First-principles data

crystal, space group, system, observed, theory, remark, result
ScGaYAlN4, Pm, -, -, HSE03, -, computed max. energy gap near EF 2.757 eV; computed ε(lowest unoccupied) − ε(highest occupied) 2.757 eV
B1 manganese(II) oxide, -, "(110) slab, 4.7 Å slab", -, MACE-MPA-0 (machine-learned potential), not the ground state, surface energy σ 1.30 J m-2
LaYSc2O6, Cm, "(010) surface, 3.5 Å film", -, LDA, -, computed band gap 2.83 eV
rhombohedral Al4C3, R-3m, "neutral Al interstitial, under +1.5% of biaxial strain in the (0001) plane, 49-atom cell, Al-rich", -, LDA, doubtful: it includes the strain energy of another functional's geometry, defect formation energy 3.65 eV
Ti2CN, R-3m, (0001) biaxial strain ε = +1.5% (a {111} plane of the underlying cubic structure), -, LDA, -, cell length a 3.025 Å; length of lattice vector c 14.52 Å
Ni3Sc, Pm-3m, "cobalt-for-nickel substitution, dopant: Co, 8.33%", -, GGA-PBEsol, -, density of states within about 0.4 eV of the Fermi energy 0.959 states/eV per atom; spin polarization P close to the Fermi level -34.76 %; total spin moment ms of the cell 2.959 μ_B; largest local spin magnetic moment μ_spin 1.164 μ_B
In2SeS, P3m1, -, -, LDA, -, computed max. energy gap near EF 0.283 eV; computed ε(lowest unoccupied) − ε(highest occupied) 0.283 eV
Al4GaSb5, Imm2, "(100) slab, 8.7 Å slab", "Al0.8Ga0.2Sb (alloy, F-43m): band gap = 1.49 eV (300 K, cast ingot, p-type 8.6e17 to 2.8e18 cm-3, optical)", GGA-PBE, -, computed band gap 0.68 eV